Relaxed structures from a DFT study of Ruddlesden-Popper Sr5Ti4O13 with 1 Hf for Ti in 2 formula units; stress-free

They can include metastable forms, forms that only their symmetry keeps from distorting, and reference structures, such as a clean host or a free molecule. Many lattices were held, and may come from another functional. Learned potentials proposed many of the starting structures, and made any amorphous part.

A crystal, started in the Ruddlesden–Popper n = 4 structure (1 Hf, 26 O, 10 Sr and 7 Ti atoms), loosely relaxed in PBEsol with the lattice free:
44
Lattice="3.9076 3.9079 0 3.9072 -3.9076 -0.0052 -1.9419 -1.9659 -18.0531" pbc="T T T"
Sr 3.892 -3.907 -18.033
O 1.929 -2.062 -18.025
O -1.851 -1.943 -18.022
Sr 3.897 0.006 -18.03
O 3.942 -2.108 -16.144
Ti 1.931 -1.937 -16.106
Ti 5.833 -1.942 -16.072
O 2.097 -0.043 -16.138
O 1.873 -3.953 -16.026
O 0.032 -1.885 -16.02
Sr 3.892 -3.903 -14.183
Sr 3.892 0.005 -14.177
O 2.051 -1.946 -14.141
O 1.93 1.849 -14.14
O 0.026 -2.002 -12.25
O 1.989 -3.946 -12.25
Ti 1.952 -1.957 -12.183
O 3.936 -1.972 -12.151
Ti 5.855 -1.961 -12.168
O 1.968 -0.035 -12.152
Sr -0.004 -0.029 -10.448
Sr 3.927 -0.003 -10.436
O 1.936 -2.042 -10.236
O 2.034 1.957 -10.229
O 0.057 0.031 -7.991
O 3.87 -0.061 -7.907
Sr 1.993 -1.98 -7.796
Sr 1.976 1.905 -7.789
Ti 3.922 -0.023 -5.962
O 5.815 -0.363 -5.934
Hf 0.015 -0.022 -5.91
O 4.262 1.872 -5.933
O 3.577 -1.915 -5.834
O 2.028 0.323 -5.831
O 3.985 0.024 -3.876
Sr 1.942 -1.966 -3.818
Sr 5.859 -1.947 -3.82
O -0.037 -0.09 -3.843
O 4.066 -1.986 -1.971
O 1.975 -0.168 -1.972
Ti 3.876 0.016 -1.968
Ti 3.883 -3.886 -1.899
O 5.884 0.11 -1.857
O 3.788 1.922 -1.857

A crystal, started in the Ruddlesden–Popper n = 4 structure (1 Hf, 26 O, 10 Sr and 7 Ti atoms), relaxed in PBEsol with the lattice free:
44
Lattice="3.9021 3.902 0.0003 3.9025 -3.9024 0.0018 -1.9559 -1.9477 -18.0478" pbc="T T T"
O 3.946 -1.505 -16.057
O 1.528 0.099 -16.061
O 2.341 -3.924 -16.014
O -0.077 -2.318 -16.019
Hf 1.934 -1.912 -16.038
Ti 5.836 -1.912 -16.013
Sr 3.894 -3.867 -13.996
O 1.952 -1.89 -13.979
O 5.817 -1.931 -14.038
Sr 3.892 0.031 -13.998
O 1.899 -3.865 -12.072
O -0.017 -1.877 -12.071
O 3.887 -1.951 -12.04
Ti 1.941 -1.917 -12.007
Ti 5.843 -1.918 -12.031
O 1.973 0.04 -12.04
Sr 3.886 -3.871 -10.281
Sr 3.894 0.038 -10.289
O 1.919 -1.927 -10.078
O 5.851 -1.896 -10.093
O 3.912 -3.856 -7.827
O 3.878 0.014 -7.836
Sr 1.935 -1.904 -7.615
Sr 5.828 -1.913 -7.621
Ti 3.874 -3.854 -5.876
Ti 3.876 0.049 -5.905
O 5.841 0.052 -5.876
O 3.872 1.981 -5.877
O 3.91 -1.916 -5.841
O 1.943 0.015 -5.842
O 3.878 -3.897 -3.913
Sr 1.92 -1.895 -3.887
Sr 5.819 -1.897 -3.887
O 3.92 0.047 -3.918
O 3.758 -1.925 -1.995
O 5.849 -0.111 -1.952
Ti 3.865 0.064 -1.996
O 1.946 0.167 -1.995
O 4.036 1.979 -1.952
Ti 3.86 -3.843 -1.938
Sr 1.928 -1.9 -0.051
Sr 5.826 -1.909 -0.05
O 3.916 -3.85 0.003
O 3.876 0.003 -0.045

A crystal, started in the Ruddlesden–Popper n = 4 structure (HfSr10Ti7O26), relaxed in r2SCAN+rVV10 with the lattice free:
{"group": "C2", "cell": {"a": 5.526, "b": 36.177, "c": 5.526, "beta": 90.0}, "sites": [["Hf", "2b", 0, 0.4474, 0.5], ["O", "2a", 0, 0.0029, 0], ["O", "2a", 0, 0.1113, 0], ["O", "2a", 0, 0.2196, 0], ["O", "2a", 0, 0.7828, 0], ["O", "2a", 0, 0.892, 0], ["O", "2b", 0, 0.2824, 0.5], ["O", "2b", 0, 0.3904, 0.5], ["O", "2b", 0, 0.5042, 0.5], ["O", "2b", 0, 0.6114, 0.5], ["O", "2b", 0, 0.7198, 0.5], ["O", "4c", 0.193, 0.9474, 0.7082], ["O", "4c", 0.2082, 0.4474, 0.807], ["O", "4c", 0.238, 0.0576, 0.2618], ["O", "4c", 0.2382, 0.5576, 0.238], ["O", "4c", 0.2461, 0.8372, 0.2537], ["O", "4c", 0.2463, 0.3372, 0.2461], ["O", "4c", 0.2483, 0.6651, 0.7511], ["O", "4c", 0.2489, 0.1651, 0.7484], ["Sr", "2a", 0, 0.2878, 0], ["Sr", "2a", 0, 0.3909, 0], ["Sr", "2a", 0, 0.5044, 0], ["Sr", "2a", 0, 0.6106, 0], ["Sr", "2a", 0, 0.7142, 0], ["Sr", "2b", 0, 0.0044, 0.5], ["Sr", "2b", 0, 0.1106, 0.5], ["Sr", "2b", 0, 0.214, 0.5], ["Sr", "2b", 0, 0.788, 0.5], ["Sr", "2b", 0, 0.8909, 0.5], ["Ti", "2a", 0, 0.0567, 0], ["Ti", "2a", 0, 0.1656, 0], ["Ti", "2a", 0, 0.8366, 0], ["Ti", "2a", 0, 0.9468, 0], ["Ti", "2b", 0, 0.3359, 0.5], ["Ti", "2b", 0, 0.5582, 0.5], ["Ti", "2b", 0, 0.6663, 0.5]]}

A crystal, started in the Ruddlesden–Popper n = 4 structure (HfSr10Ti7O26), relaxed in LDA with the lattice free:
{"group": "C2", "cell": {"a": 5.464, "b": 35.796, "c": 5.464, "beta": 90.0}, "sites": [["Hf", "2b", 0, 0.4472, 0.5], ["O", "2a", 0, 0.0028, 0], ["O", "2a", 0, 0.1114, 0], ["O", "2a", 0, 0.22, 0], ["O", "2a", 0, 0.7825, 0], ["O", "2a", 0, 0.8918, 0], ["O", "2b", 0, 0.2819, 0.5], ["O", "2b", 0, 0.3902, 0.5], ["O", "2b", 0, 0.5043, 0.5], ["O", "2b", 0, 0.6116, 0.5], ["O", "2b", 0, 0.7202, 0.5], ["O", "4c", 0.1868, 0.9473, 0.7027], ["O", "4c", 0.2027, 0.4473, 0.8132], ["O", "4c", 0.2294, 0.0577, 0.2704], ["O", "4c", 0.2296, 0.5577, 0.2294], ["O", "4c", 0.2447, 0.837, 0.2552], ["O", "4c", 0.2448, 0.3369, 0.2447], ["O", "4c", 0.2466, 0.6653, 0.753], ["O", "4c", 0.2471, 0.1653, 0.7466], ["Sr", "2a", 0, 0.2878, 0], ["Sr", "2a", 0, 0.3905, 0], ["Sr", "2a", 0, 0.5045, 0], ["Sr", "2a", 0, 0.6109, 0], ["Sr", "2a", 0, 0.7143, 0], ["Sr", "2b", 0, 0.0045, 0.5], ["Sr", "2b", 0, 0.1109, 0.5], ["Sr", "2b", 0, 0.214, 0.5], ["Sr", "2b", 0, 0.788, 0.5], ["Sr", "2b", 0, 0.8906, 0.5], ["Ti", "2a", 0, 0.0568, 0], ["Ti", "2a", 0, 0.1659, 0], ["Ti", "2a", 0, 0.8364, 0], ["Ti", "2a", 0, 0.9468, 0], ["Ti", "2b", 0, 0.3355, 0.5], ["Ti", "2b", 0, 0.5583, 0.5], ["Ti", "2b", 0, 0.6666, 0.5]]}
